First-principles data

reconstructed a-Al2O3 surface with F, one impact of a neutral 35 eV Ar atom, incident along the normal, aimed at a point 0.1 Å from the highest atom, which is F, on a line that passes 0.07 Å from F 1.3 Å above the top and 0.98 Å from Al at the top, slab at 0 K, depths below the host's highest atom, negative above it; r²SCAN molecular dynamics (remark: one trajectory, not a mean; a learned potential made the glass); kinetic energy of the substrate at t = 51.5 fs 21.27 eV; kinetic energy of the substrate at t = 75.9 fs 13.30 eV; kinetic energy of the substrate at t = 149.3 fs 10.68 eV; kinetic energy of the substrate at t = 175.1 fs 11.97 eV; kinetic energy of the substrate at t = 199.8 fs 11.69 eV; kinetic energy of the substrate at t = 251.7 fs 12.25 eV
SiO2 α-quartz (0001) with 9.7 Q2 silanols per nm², subsequently modified by adding 4.2 HCl per nm², recoil ejection of Cl from the surface, kick along the outward normal to the Cl atom, which has no covalent bonds to the surface and lies 1.03 Å below the highest atom, 1.44 nm² cell at 0 K, one trajectory after a recoil of 2.07 eV, the departing fragment being the kicked atoms with any ligands that hung on them, less any that have broken away; r²SCAN molecular dynamics (remark: may be off, as the trajectory didn't conserve energy well); height of the departing fragment above its starting position at 16.3 fs 0.53 Å; height of the departing fragment above its starting position at 32.8 fs 1.02 Å; height of the departing fragment above its starting position at 52.3 fs 1.54 Å; height of the departing fragment above its starting position at 73.3 fs 2.02 Å; height of the departing fragment above its starting position at 98.8 fs 2.52 Å; height of the departing fragment above its starting position at 125.8 fs 3.02 Å
amorphous indium gallium zinc oxide with an atomic ratio of In:Ga:Zn = 4:1:1, O atom (neighbours Ga at 1.81 Å (which has 4 O), Zn at 1.96 Å (4 O), In at 2.11 Å (6 O)), defect-free, quenched sample 7, rearranged to a lower form, 1 eV broadening, energy scale calibrated to ZnO's measured peak; r²SCAN with a full core hole (remark: such values missed their lab check; a learned potential made the glass); E_onset (O K-edge, σ = 0.25 Mb) 532.17 eV; O K-edge XAS intensity-weighted average energy (IWAE, 528–548 eV) 538.27 eV; position of the 1st of 2 absorption peaks at the O K edge 534.4 eV; absorption peak position E_peak at the O K edge (peak 2 of 2) 536.8 eV
diamond-cubic Ge [Fd-3m], nearest-neighbor v(Ge)–Ga(Ge) pair, at the measured lattice, charge 0, spin 1/2, about Cs symmetry, nucleus: Ge with 4 Ge at 2.45 to 2.48 Å, 5.91 Å from the atom with the most spin, mean of 2 alike; r²SCAN on HSE06 geometries (remark: sensitive to the k-mesh; rough, as it's sensitive to the k-mesh; the isotropic part lacks core polarization); a_iso(⁷³Ge) -17.8 MHz; ⁷³Ge anisotropic hf coupling A_aniso (A∥ = A_iso + 2A_aniso) -1.43 MHz
hydroxyl-covered hexagonal La2O3(0001) bearing 10.0 OH groups per square nanometer, O atom (in C5H7O2; bonded to C, and to 2 La of the surface) of reacted acetylacetone (enol) (split into C5H7O2 (on La) and H (on O)), coverage 0.83 per nm²; r²SCAN ΔSCF on r²SCAN+rVV10 geometries (remark: not checked against measurements; one of several forms of this termination; the surface is metastable, as it has a lower form; other products may be lower; a little less sure, as it converged slowly); ΔBE(O 1s) relative to gas-phase acacH (O bonded to C) -1.88 eV; ΔEFS, final-state contribution to the O 1s BE shift relative to O bonded to C in gaseous acacH -1.39 eV
vapor-phase ligand metathesis of SiH2I2 with SiH(CH3)3 giving SiH3I and SiI(CH3)3; transition-state theory with Eckart tunneling on PBE0-D3(BJ)//ωB97X-D3(BJ) (remark: not checked against measurements; part of the path wasn't followed, so the barrier may be higher); log10(k∞/cm³ molecule⁻¹ s⁻¹) at 100 °C -31.8; log10(k∞/cm³ molecule⁻¹ s⁻¹) at 200 °C -28.1; log10(k∞/cm³ molecule⁻¹ s⁻¹) at 300 °C -25.7; log10(k∞/cm³ molecule⁻¹ s⁻¹) at 400 °C -24.0
indium zinc oxide (amorphous, 1 In per 2 Zn), In atom (bonded to 6 O; 3.56 Å from the defect) at an O vacancy holding one H (charge -1; as H on metal; the missing O was bonded to 4 Zn; nearest metals Zn at 1.8 Å, Zn at 1.8 Å, Zn at 2.0 Å, Zn at 2.1 Å and Zn at 2.9 Å); LAK on r²SCAN geometries (remark: such values missed their lab check, which had only other elements; a learned potential made the glass; it may ionize in a larger cell; metals trap two of the electrons, and in HSE06 such forms are almost never as stable as charge +1); ¹¹⁵In quadrupolar coupling constant C_Q 219 MHz
layered hexagonal (held flat) Al0.67Sc0.33N with Zn on 8.33% of the cation sites and Hf on 8.33% of the cation sites, stress-free, one quasi-random Al24Sc16Hf4Zn4N48 cell; DFT (PBEsol) (remark: not checked against measurements); a lattice parameter 3.479 Å; lattice parameter c 4.358 Å
Ru [Fm-3m], in uniaxial strain normal to (110), lateral lattice held; r2SCAN meta-GGA (remark: run without spin, though a magnetic state lies lower at the highest stress; past the first instability in r2SCAN); lowest phonon frequency at 6% tensile strain (small-supercell wavevectors, translational modes excluded, negative if imaginary) -2.27 THz; lowest phonon frequency at 12% tensile strain (small-supercell wavevectors, translational modes excluded, negative if imaginary) -4.23 THz; lowest phonon frequency at 18% tensile strain (small-supercell wavevectors, translational modes excluded, negative if imaginary) -5.06 THz
4H-SiC/SiO2 heterostructure formed on the polar faces (model no. 4), C atom (bonded to 2 H at 1.09 to 1.10 Å and 2 C at 1.61 Å; bonded to the added H; 0.5 Å into the 4H-SiC from the interface at the Si face (0001) of 4H-SiC) at a regular C-C bond with added 2 H (charge 0; 0.6 Å into the 4H-SiC from the interface at the Si face (0001) of 4H-SiC) in a stack; r²SCAN ΔSCF on HSE06 geometries (remark: atoms' shifts narrowly missed their lab check; one small model of the interface; the named bond stays whole, and another breaks); C 1s binding energy shift with respect to the average in the interior of defect-free 4H-SiC 2.34 eV
hydroxylated anatase TiO2(001) surface (4.7 terminal OH/nm²), N atom (in C6H18N3Zr; bonded to 2 C and Zr, and to Ti of the surface; one of 2 alike) of the adsorbed product of the step O-H* + Zr(NMe2)4 → O-Zr(NMe2)3* + HNMe2, coverage 0.78 per nm²; HSE06 ΔSCF on r²SCAN+rVV10 geometries (remark: not checked against measurements; the real surface's full reconstruction is left out; the product may have lower forms); N 1s core-level shift relative to N bonded to 2 C and Zr in gas-phase Zr(NMe2)4 0.72 eV
antipolar Pbca-HfO2 with 12.5% of the host cations replaced by yttrium and 3.12% of the oxygen sites left vacant to compensate, clamped to the polar phase's (001) plane at 0% biaxial strain, in its own lowest orientation, one quasi-random Hf28Y4O62 cell; r²SCAN+rVV10 (remark: not checked against measurements); energy above the polar Pca2_1 film -4.3 meV per formula unit
ZrO2 [P42/nmc], Co(Zr), in the growth that favours it most, with chemical potentials relative to the elements of -1.77 eV for Co and -8.96 eV for Zr; r²SCAN with HSE06 band edges (remark: not checked against measurements); ΔEf(q = +6) with the Fermi energy at the VBM -5.27 eV; ΔEf(q = +4) with the Fermi energy at the VBM -3.06 eV; ΔEf(q = +3) with the Fermi energy at the VBM -1.79 eV; ΔEf(q = +2) with the Fermi energy at the VBM -0.28 eV; ΔEf(q = +1) with the Fermi energy at the VBM 1.35 eV; ΔEf(q = 0) with the Fermi energy at the VBM 2.53 eV
a bilayer of SnSSe (S-Sn-Se from the bottom) on PtSe2 midway between AbC AcB and AbC BaC stacking, sites lettered from the bottom, anions in capitals, strained to a common lattice; rev-vdW-DF2 (remark: not checked against measurements; rough, as the gap is nearly or fully closed); electrostatic potential difference (vacuum above minus vacuum below) 295.5 mV
GaSb [F-43m], Fe on Ga's site at the Sb core of the 90° Shockley partial, Burgers vector 1/6⟨112⟩, line along ⟨110⟩, glide plane (111), core structure: glide set, with the double-period reconstruction, one defect per 17.3 Å of line; dielectric-dependent r²SCAN hybrid on r²SCAN geometries (remark: the same calculation in r2SCAN missed its lab check in Si; includes the potential of a charged line, which depends on the cell; an electronic state is unsure); defect–dislocation binding energy for q = -1, positive for attraction 0.62 eV
loss of one Cl atom from adsorbed MoCl5 to the Mo(321) surface, leaving MoCl4* and Cl*, at a chlorine precoverage of 7.2 atoms per nm², 1.11 nm² cell; harmonic transition-state theory on r²SCAN+rVV10//rev-vdW-DF2 (remark: the same calculation in rev-vdW-DF2 missed its lab check on clean surfaces' barriers; the layer rearranges into a higher form than its reference, and a lower one may exist; the barrier may be too high, as the path starts above the reactants' lowest state; no saddle was found on the path); lg(k_fwd/s⁻¹) at 200 °C 10.4; lg(k_fwd/s⁻¹) at 300 °C 10.9; lg(k_fwd/s⁻¹) at 400 °C 11.3